compound	space group	case	functional	remark	log10 of the equilibrium concentration of dissolved Br in atoms per host atom at 100 °C	log10 of the equilibrium concentration of dissolved Br in atoms per host atom at 400 °C	log10 of the equilibrium concentration of dissolved Br in atoms per host atom at 800 °C
ruthenium aluminide	Pm$\bar{3}$m	interstitial Br atom ($\mathrm{Br_{i}}$), Br$_{2}$ partial pressure of 1 bar, provided no compound precipitates	RPBE on rescaled r2SCAN geometries	not checked against measurements; the small cell strains the interstitial, raising its energy	-99.7	-57.6	-37.9